Computed values

PET-MAD-S 1.6 (machine-learned potential) run on trigonal Mg2PbCl6 [P-31m] (remark: without LO-TO splitting) finished: highest-frequency Γ mode without LO–TO splitting = 285 cm^-1
revTPSS run on Mg2BeZn2Te5 [I-4m2] (remark: doubtful: it includes the strain energy of another functional's geometry) finished: formation energy from the elements = -0.5 eV/atom
MACE-MPA-0 (machine-learned potential) run on monoclinic YNbSe4 [C2/c] (remark: without LO-TO splitting) finished: highest-frequency Γ mode without LO–TO splitting = 199 cm^-1
DFT-r2SCAN run on cubic YFeNi4 [F-43m] finished: volumetric mass density = 7.876 g/cm³, average distance from each atom to its closest neighbor = 2.539 Å, length of lattice vector a = 6.840 Å, avg. NN distance at the Fe site (16 neighbors) = 2.865 Å
DFT-PBEsol run on orthorhombic WV2CN2 [Fmmm], on the lattice of CrV2CN2 finished: N(E) within ~0.4 eV of EF = 0.697 states/eV per atom
DFT-PBEsol run on hexagonal Rh5Pt [P-62m] finished: K0 = 292 GPa
DFT (LDA) run on orthorhombic AgAuGa2S4 [P2221] finished: direction-averaged hole mass mh (harmonic mean) = 0.245 mₑ
DFT-r2SCAN run on hexagonal Mn4HgGaC2 [P-6m2], spins ferromagnetic finished: magnetization M = 1.3 μ_B/atom
DFT-PBEsol run on monoclinic Co3NiGe4 [C2/m] finished: Debye temperature (elastic) = 452.1 K
MACE-MPA-0 (machine-learned potential) run on trigonal ScTlSe2O8 [P-3m1] finished: formation energy from the elements = -1.5 eV/atom
EAM (force field) run on orthorhombic Co5Ni3Cu2 [Amm2] (remark: without LO-TO splitting) finished: highest-frequency Γ mode without LO–TO splitting = 308 cm^-1
revM06 run on rhombohedral CaMg2As2O8 [R-3] finished: calculated energy band gap = 7.5 eV
GW (G0W0 from PBE) run on wurtzite MgSe [P63mc], -2.25% uniaxial strain along [1-100], other dimensions held finished: calculated Eg^dir = 4.286 eV [measured: unstrained MgSe (zinc blende, F-43m): band gap 4.05 eV (300 K)]
HSEsol run on trigonal CoNi3Cu2 [P-3m1] finished: mean atomic volume = 11 A^3/atom
MACE-MPA-0 (machine-learned potential) run on orthorhombic Sr2Ni2Al [Immm] (remark: without LO-TO splitting) finished: highest-frequency Γ mode without LO–TO splitting = 303 cm^-1
DFT-r2SCAN run on tetragonal cadmium sulfide [P42/mnm] finished: formation energy from the elements = -0.8 eV/atom [measured: CdS (P63mc): formation enthalpy -34.6 kcal/mol, or -0.75 eV/atom (291 K)]